When single Bi adatom on a free-standing h-BN monolayer containing a single B vacancy (where the adatom comes to rest) is calculated with r2SCAN+rVV10 (remark: this method missed its lab check), the absolute out-of-plane displacement from the sheet mid-plane is 1.58 Å.
When the gas-phase dissociative electron attachment e⁻ + Mg(thd)2 → Mg(thd) + thd⁻ (thd: 2,2,6,6-tetramethyl-3,5-heptanedionato) is calculated with PBE0-D3(BJ)//ωB97X-D3(BJ) (remark: not checked against measurements), the thermochemical threshold E_th(0 K) is 2.59 eV.
When a free-standing HfO2 slab (parent phase: tetragonal P42/nmc, orientation: (101), cation layers: 6) (indices based on a 3.6 × 3.6 × 5.2 Å unit cell, 1×2 in-plane supercell, no adsorbates) is calculated with r2SCAN+rVV10 (remark: not checked against measurements; it may have no barrier to the lower form; only metastable; the k-mesh can miss a band edge), the ionisation energy I (mean of top and bottom faces) is 7.29 eV, the mean electron affinity of the two faces is 2.34 eV and the calculated bandgap (counting any surface states) is 4.95 eV.
When Ta in an interstitial position (Ta_i) in diamond cubic Si (charge 0, spin 1/2, about C3v symmetry, nucleus: Si with 4 Si at 2.35 to 2.48 Å and 1 Ta at 2.73 Å, 2.73 Å from the atom with the most spin, mean of 3 alike) is calculated with hybrid DFT (HSE06) (remark: sensitive to the k-mesh; the isotropic part lacks core polarization), the Fermi-contact hyperfine coupling a for silicon-29 is -7.90 MHz and the ²⁹Si dipolar hyperfine coupling T (A∥ = a_iso + 2T) is -9.42 MHz.
We ran DFT (r2SCAN) on an In atom (neighbours O at 2.11, 2.12, 2.20 and 2.24 Å; H at 1.78 Å; nearest metal Zn at 3.01 Å; 1.78 Å from the defect) at an O vacancy holding one H (charge -1; as H on metal; the missing O was bonded to 2 In and 1 Zn; nearest metals In at 2.0 Å, In at 2.1 Å, Zn at 2.4 Å, Ga at 2.8 Å and Ga at 2.9 Å) in glassy InGaZnO4 (remark: such values missed their lab check, which had only other elements; a learned potential made the glass; metals trap two of the electrons, and in HSE06 such forms are almost never as stable as charge +1) and found that its ¹¹⁵In quadrupolar coupling constant C_Q is 305 MHz and its EFG asymmetry parameter η is 0.32.
When the gas-phase dissociative electron attachment e⁻ + ZrCpMe2 → ZrCpMe + CH3⁻ is calculated with ωB97M-V//ωB97X-D3(BJ) (remark: not checked against measurements), the thermochemical threshold E_th(0 K) is 3.00 eV.
We ran hybrid DFT (HSE06) on Ru replacing Zr (Ru_Zr) in monoclinic ZrO2 (total spin moment of 1 μB in the -3 charge state and 0 μB in the -4 charge state, with a metastable structure in the -3 charge state) (remark: one charge is never the lowest (negative U); a lower electronic state was found; the host also self-traps holes; such energies were too low in their lab check) and found that its vertical emission energy for recombination of a valence band hole with the defect in charge state -4 is 2.99 eV.
When the gas-phase dissociative electron attachment e⁻ + InMeBr → InBr + CH3⁻ is calculated with B2GP-PLYP-D3(BJ)//ωB97X-D3(BJ) (remark: not checked against measurements), the thermochemical threshold E_th(0 K) is 0.56 eV.
We ran scalar-relativistic CCSD(T) on an isolated pair of neutral K and I atoms (lowest electronic state found, head-on collision, by centre-of-mass energy) (remark: not checked against measurements) and found that its internuclear separation at closest approach for E = 1000 eV is 0.606 Å and its internuclear separation at closest approach for E = 3000 eV is 0.4114 Å.
When a vacuum-separated HfO2 (-111) slab containing 6 cation layers and constructed from the monoclinic structure (space group P21/c) (bare, doped with 1 La for Hf and 1 interstitial H per 44 Å² cell, dopants in the second cation layer) is calculated with r2SCAN+rVV10 (remark: not checked against measurements), the average effective coordination number of La is 6.6, the mean distance from La to its bonded neighbours is 2.359 Å, the mean net atomic charge of La from Bader analysis is 2.14 e, the min. La–H dist. is 3.78 Å and the mean bond-vector change far from the dopant atoms is 0.02 Å.
When Ge on N's site in wurtzite AlN (P63mc) (charge +1, spin 1, about Cs symmetry, nucleus: N with 4 Al at 1.87 to 1.91 Å, 3.14 Å from the atom with the most spin, mean of 2 alike) is calculated with hybrid DFT (HSE06), the ¹⁴N A-tensor eigenvalue of smallest magnitude is 4.50 MHz, the nitrogen-14 hyperfine interaction tensor eigenvalue with the middle absolute value is 4.52 MHz, the largest-magnitude principal component of the nitrogen-14 hyperfine interaction is 10.7 MHz and the core polarisation term of the ¹⁴N isotropic HFCC is -1.92 MHz.
We ran DFT (r2SCAN) on a Ga atom (neighbours O at 1.82, 1.82 and 1.90 Å; H at 1.98 Å; nearest metal Ga at 2.73 Å; 1.61 Å from the defect) at an O vacancy holding one H (charge 0; as H on metal; the missing O was bonded to 3 Ga and 1 Zn; nearest metals Ga at 1.6 Å, Ga at 1.9 Å, Ga at 2.3 Å, Zn at 2.7 Å and Ga at 3.4 Å) in non-crystalline Ga-Zn oxide of metal composition Ga:Zn = 5:1 (remark: a learned potential made the glass; this form is never the stable one in HSE06) and found that its s-orbital spin population in the atom's PAW sphere is 0.026 electrons, its p-projected spin density integrated over the atomic PAW sphere is 0.044 electrons and its on-site d spin population (PAW sphere) is 0.019 electrons.